First-principles data

Ag₄CaLa (space group #44) / DFT-r2SCAN / formation enthalpy -0.29 eV per atom
CaGa₄Pt (space group #63) / DFT-r2SCAN / formation enthalpy -0.62 eV per atom
TbCr2Si2C (space group P4/mmm) / DFT-r2SCAN / formation enthalpy -0.46 eV per atom
NaNb₆Te₈ (space group #147) / DFT-r2SCAN / formation enthalpy -0.58 eV per atom
BTa₂ (space group #140) / DFT-r2SCAN / formation enthalpy -0.59 eV per atom
Bi₂Ca (space group #63) / r2SCAN+rVV10 / formation enthalpy -0.64 eV per atom
BaCa2O3 (space group P-3m1) / DFT-r2SCAN / formation enthalpy -2.99 eV per atom
ScTi3N4 (space group Cmmm) / DFT-r2SCAN / formation enthalpy -1.99 eV per atom